Computed values

rutile TiO2 with 1 Al_Ti and 1 H_i per 8-f.u. cell, single-domain (110) film at 0 K, biaxial strain of -2%, lowest-energy atomic arrangement found, space group P1, ideal rutile basis with a ≤ b, constant-strain values by r2SCAN+rVV10 with PBEsol's Born charges and ε∞ (remark: this method missed its lab check; the cell is polar, so this may be a frozen ferroelectric's response; undoped rutile TiO2 comes out much too soft) => isotropic average of the static dielectric tensor 51.8, out-of-plane ε(0) 60.6, zero-frequency relative permittivity along a 46.3, static dielectric constant along b 55.0, static εr along c 54.0
gaseous GeCl(OEt)⁻, doublet, anion of: chloro(ethoxo)germanium by ωB97X-D3(BJ) => Hirshfeld partial charge on germanium -0.18 e, Hirshfeld partial charge on chlorine -0.41 e, Hirshfeld charge on the ethoxy ligand -0.41 e, Hirshfeld ρs(Ge) 0.84, Hirshfeld ρs(Cl) 0.06, Hirshfeld spin on the OEt group 0.09
As in place of one Ni atom 0.7 Å below the Ni-terminated δ-Ni2Si(100) surface, axes b < a < c, As relaxes off the site by rev-vdW-DF2 => perpendicular height of arsenic measured from the outermost atoms of the clean surface 0.52 Å, As displacement from the ideal lattice site 1.80 Å, shortest As–Si distance 2.41 Å, shortest As–Ni distance 2.54 Å, q_Bader(As) -0.28 e, largest shift in a host atom's position 0.59 Å
the second intermediate in the aqueous cleavage of the Ge-O bond of GeCl2(OH)-OGeH3 (a cluster model of GeO2) by water, 3 further explicit waters, in pure water, associative path; at this point: adduct by ωB97M-V/SMD//B3LYP-D4 => Ge-O WBO (bond to leaving group) 0.70, charge of the central Ge in Knizia's intrinsic atomic orbital scheme 1.50 e, IAO-derived partial atomic charge on the O being displaced -0.90 e
CCHCHC adsorbed on Ir(211) precovered with 5.5 O per nm², 1.09 nm² cell by optB88-vdW//rev-vdW-DF2 (remark: the same calculation in rev-vdW-DF2 missed its lab check on clean surfaces) => formation energy referenced to gas-phase CH4 and H2 4.54 eV, change in adsorption energy relative to the clean surface (positive = weaker binding) 0.62 eV
amorphous In-Ga-Zn oxide (In:Ga:Zn = 2:1:1), Ga atom (neighbours O at 1.82, 1.85 and 1.88 Å; H at 1.69 Å; nearest metal In at 2.98 Å; 1.69 Å from the defect) at an O vacancy holding one H (charge -1; as H on metal; the missing O was bonded to 1 In and 2 Ga; nearest metals Ga at 1.8 Å, In at 2.1 Å, Ga at 2.7 Å, In at 3.2 Å and Zn at 3.3 Å) by LAK ΔSCF on r2SCAN geometries (remark: not checked against measurements; a learned potential made the glass; it may ionize in a larger cell; metals trap two of the electrons, and in HSE06 such forms are almost never as stable as charge +1; includes a lasting rearrangement of the glass; without the cell's charged background, about 0.2 eV higher per unit of positive charge) => ΔBE(Ga 2p) relative to the Ga mean in the defect-free film 0.28 eV
amorphous InGaZnO4 surface with OH at an areal density of 6.9 nm⁻², intact adsorbed AlMe2Cl, adsorbate coverage of 0.86 per nm² by r2SCAN on r2SCAN+rVV10 geometries (remark: one small patch, and a learned potential made the glass; the surface is metastable, as it has a lower form; a bond of the surface opens) => ΔE_vac (adsorbate-covered minus adsorbate-free surface) 0.50 eV
the gas-phase ion-pair formation e⁻ + RuO(OH) → RuO⁺ + OH⁻ + e⁻ by PBE0-D3(BJ)//ωB97X-D3(BJ) (remark: not checked against measurements; a ground state's spin is unsure) => thermochemical threshold Eth(0 K) 10.77 eV
the reaction CH3CH(CH3)NC(CH3)N* → CH3C(CH3)NC(CH3)N* + H* on Cu(111) by rev-vdW-DF2 => breaking C-H bond distance at the TS 1.68 Å, magnitude of the imaginary frequency at the transition state in the rigid-slab approximation 770 cm^-1, total net Bader charge of the adsorbed species in the TS geometry -0.75 e, zero-point vibrational energy correction to the forward reaction barrier -0.21 eV
polar tetragonal (P4mm) KNbO3(001) slab between the (001) faces of two short-circuited silver electrodes, 17 cation planes thick, ending in KO, fcc Ag strained to fit the film, abrupt single-domain model by TASK on r2SCAN+rVV10 geometries (remark: the same calculation in r2SCAN+rVV10 missed its lab check; sensitive to the k-mesh; carriers spilled into the film in r2SCAN+rVV10, so barriers and fields reflect a pinned band edge, not the interface; includes any change in the interface's bonding) => Φn(P away from electrode) − Φn(P toward electrode) 1.10 eV
non-crystalline Al2SiO5, one H2O molecule, lowest-energy interstitial site of one cell, centre 2.09 Å from the nearest pristine host atom, shortest contact with the host H···O 1.47 Å by r2SCAN+rVV10 (remark: not checked against measurements; a learned potential made the glass; bonds of the glass change; for the intact gas, which may also react with the glass) => gas insertion energy E_ins (w.r.t. the free gas, negative for binding) -1.04 eV, change in zero-point energy on dissolution 0.13 eV
Pt–Hg pair (neutral atoms, isolated), collision treated classically, repulsive wall only, lowest state found, as a function of relative translational energy by scalar-relativistic ωB97M-V (remark: not checked against measurements) => transport cross section at 100 eV 5.98 Å², transport cross section at 300 eV 3.97 Å², transport cross section at 1000 eV 2.34 Å², transport cross section at 3000 eV 1.36 Å²